When gaseous HfI(NMe2)3⁻ (doublet, anion of: tris(dimethylamido)iodohafnium) is calculated with ωB97X-D3(BJ) (remark: the ion is at best metastable), the lowest Hirshfeld spin population on one dimethylamido ligand is 0.05 and the highest Hirshfeld spin population on one dimethylamido ligand is 0.07.

When gaseous Sn(tBu)(NMe2)3⁺ (doublet, cation of: (tert-butyl)tris(dimethylamido)tin) is calculated with ωB97X-D3(BJ), the lowest Hirshfeld spin population on one dimethylamido ligand is 0.00 and the highest Hirshfeld spin population on one dimethylamido ligand is 0.96.

When gaseous TiCp(NMe2)3⁻ (doublet, anion of: (cyclopentadienyl)tris(dimethylamido)titanium) is calculated with ωB97X-D3(BJ), the lowest Hirshfeld spin population on one dimethylamido ligand is 0.02 and the highest Hirshfeld spin population on one dimethylamido ligand is 0.04.

We ran ωB97X-D3(BJ) on gaseous HfCl(NMe2)3⁻ (doublet, anion of: chlorotris(dimethylamido)hafnium) (remark: the ion is at best metastable) and found that its lowest Hirshfeld spin population on one dimethylamido ligand is 0.05 and its highest Hirshfeld spin population on one dimethylamido ligand is 0.08.

We ran ωB97X-D3(BJ) on gaseous GaH(NMe2)2⁺ (doublet, cation of: bis(dimethylamido)hydridogallium) and found that its lowest Hirshfeld spin population on one dimethylamido ligand is 0.04 and its highest Hirshfeld spin population on one dimethylamido ligand is 0.95.

We ran ωB97X-D3(BJ) on gaseous HfCp(NMe2)3⁺ (doublet, cation of: (cyclopentadienyl)tris(dimethylamido)hafnium) and found that its lowest Hirshfeld spin population on one dimethylamido ligand is 0.01 and its highest Hirshfeld spin population on one dimethylamido ligand is 0.91.

We ran ωB97X-D3(BJ) on gaseous SiI(NMe2)2 (name: bis(dimethylamido)iodosilicon) and found that its lowest Hirshfeld spin population on one dimethylamido ligand is 0.09 and its highest Hirshfeld spin population on one dimethylamido ligand is 0.14.

When gaseous HfBr(NMe2)3⁺ (doublet, cation of: bromotris(dimethylamido)hafnium) is calculated with ωB97X-D3(BJ), the lowest Hirshfeld spin population on one dimethylamido ligand is 0.00 and the highest Hirshfeld spin population on one dimethylamido ligand is 0.91.

When gaseous Hf(EtCp)(NMe2)3⁺ (doublet, cation of: tris(dimethylamido)(ethylcyclopentadienyl)hafnium) is calculated with ωB97X-D3(BJ), the lowest Hirshfeld spin population on one dimethylamido ligand is 0.01 and the highest Hirshfeld spin population on one dimethylamido ligand is 0.91.

We ran ωB97X-D3(BJ) on gaseous SiCl(NMe2)3⁺ (doublet, cation of: chlorotris(dimethylamino)silane) and found that its lowest Hirshfeld spin population on one dimethylamido ligand is 0.00 and its highest Hirshfeld spin population on one dimethylamido ligand is 0.51.

We ran ωB97X-D3(BJ) on gaseous InH(NMe2)2⁻ (doublet, anion of: bis(dimethylamido)hydridoindium) and found that its lowest Hirshfeld spin population on one dimethylamido ligand is 0.08 and its highest Hirshfeld spin population on one dimethylamido ligand is 0.11.

We ran ωB97X-D3(BJ) on gaseous ZrCp(NMe2)2 (name: (cyclopentadienyl)bis(dimethylamido)zirconium) and found that its lowest Hirshfeld spin population on one dimethylamido ligand is 0.01 and its highest Hirshfeld spin population on one dimethylamido ligand is 0.04.

When gaseous InCl(NMe2)2⁺ (doublet, cation of: chlorobis(dimethylamido)indium) is calculated with ωB97X-D3(BJ), the lowest Hirshfeld spin population on one dimethylamido ligand is 0.01 and the highest Hirshfeld spin population on one dimethylamido ligand is 0.97.

We ran ωB97X-D3(BJ) on gaseous GeCl2(NMe2)2⁺ (doublet, cation of: dichlorobis(dimethylamino)germane) and found that its lowest Hirshfeld spin population on one dimethylamido ligand is 0.00 and its highest Hirshfeld spin population on one dimethylamido ligand is 0.95.

When gaseous GaH(NMe2)2⁻ (doublet, anion of: bis(dimethylamido)hydridogallium) is calculated with ωB97X-D3(BJ) (remark: the ion is at best metastable), the lowest Hirshfeld spin population on one dimethylamido ligand is 0.10 and the highest Hirshfeld spin population on one dimethylamido ligand is 0.12.

We ran ωB97X-D3(BJ) on gaseous SnH(NMe2)2 (name: bis(dimethylamido)hydridotin) and found that its lowest Hirshfeld spin population on one dimethylamido ligand is 0.15 and its highest Hirshfeld spin population on one dimethylamido ligand is 0.23.